Crystal & Space group & Case & Method & Result \\
\hline
HfSn2PtS8 & P2/m & - & r²SCAN+D3(BJ) & mean bond length between the S site and its 3 nearest neighbours 2.520 Å \\
BaSrAgBi & F-43m & (111) plane strained biaxially by -2% & AM05 & energy relative to the unstrained structure 5.569 meV/atom; average of the two in-plane principal stresses (tension taken as positive) -1.305 GPa \\
Ga2GeTe & Fdd2 & I-4 order & PBEsol & volume 26.5 Å^3/atom \\
Mg4Sb2N & I4/mmm & - & HSE06 & volume 19.2 Å^3/atom \\
Mg2HgCdTe4 & P3m1 & - & HSE06 & formation energy -0.73 eV/atom \\
SrPbGe2O6 & Fm-3m & - & HSE06 & calculated minimum direct band gap 1.893 eV \\
TiTaCu5Pt & Pmm2 & (001) plane strained biaxially by -3.6% & HSE06 & mean density of states in a window of roughly ±0.2 eV centred on EF 0.499 states/eV per atom \\
Sn2Cd2S3Te & P4mm & lattice parameters set to Pb2Cd2S3Te values & r2SCAN & mean density of states in a window of roughly ±0.2 eV centred on EF 0.050 states/eV per atom \\
ZrNb4Co & P4/mmm & - & r²SCAN+rVV10 & volume 17.2 Å^3/atom \\
Sc4As2Se3 & C2/m & +3% uniaxial strain along [010] & r2SCAN & calculated band-gap energy 0.56 eV \\
Y3ScPt4Ag4 & Cm & +3.6% uniaxial strain along [100], other dimensions held & r2SCAN & average nearest-neighbor distance ⟨dNN⟩ 2.821 Å; smallest first-neighbour distance of yttrium 2.863 Å; maximum first-shell Y–neighbour separation r_max 3.314 Å \\
MgGa2SnN4 & Pmm2 & lattice parameters set to MgSc2SnN4 values & WC & calculated band-gap energy 0.00 eV \\